Calculated properties

Calculations on Na5Cu3Ti4O12 [C2/m, no. 12] with r²SCAN+U yield a ΔH_f of -2.4 eV atom⁻¹.
With r²SCAN, we obtain for NaGaSn2 [Pna21, no. 33] a ΔH_f of -0.2 eV atom⁻¹.
Calculations on CrKr2F10 [R-3m, no. 166] with r²SCANh yield a ΔH_f of -1.1 eV atom⁻¹.
Calculations on Sr6Ni5O15 [R-3, no. 148] with r²SCAN+U yield a ΔH_f of -2.0 eV atom⁻¹.
With r²SCAN+rVV10, we obtain for Cu2ZnGeTe3S [Cm, no. 8] a ΔH_f of -0.3 eV atom⁻¹.
Calculations on CaScB3O7 [P21, no. 4] with r²SCAN yield a ΔH_f of -3.1 eV atom⁻¹.
With r²SCAN+rVV10, we obtain for AgSbTe2 [P-421m, no. 113] a ΔH_f of -0.1 eV atom⁻¹. As measured, AgSbTe2 (Fm-3m) has a formation enthalpy of -44.5 kJ/mol (298 K, EMF).
Calculations on trigonal BaSi2 [P-3m1] with r²SCAN yield a ΔH_f of -0.4 eV atom⁻¹. When BaSi2 (Pnma) is measured, the formation enthalpy is -36.6 kcal/mol, or -0.529 eV/atom (298 K).
Calculations on ordered In0.5Al0.5S [I4/mcm, no. 140] with r²SCAN+rVV10 yield a ΔH_f of -1.0 eV atom⁻¹.
With r²SCAN, we obtain for HfNbC2 [R-3m, no. 166] a ΔH_f of -0.9 eV atom⁻¹.
With r²SCAN+rVV10, we obtain for Tl2SnS3 [Pnma, no. 62] a ΔH_f of -0.5 eV atom⁻¹.
With r²SCAN, we obtain for AgThNSe [P4/nmm, no. 129] a ΔH_f of -1.4 eV atom⁻¹.
Calculations on LiMgAgZnAs2 [P-4m2] with r²SCAN yield a ΔH_f of -0.5 eV atom⁻¹.
Calculations on Sc3BN [Cmcm, no. 63] with r²SCAN yield a ΔH_f of -1.0 eV atom⁻¹.
Calculations on Hf2ZnN [P63/mmc, no. 194] with r²SCAN yield a ΔH_f of -1.1 eV atom⁻¹.
Calculations on Ba2AgBi [Fm-3m, no. 225] with r²SCAN+rVV10 yield a ΔH_f of -0.8 eV atom⁻¹.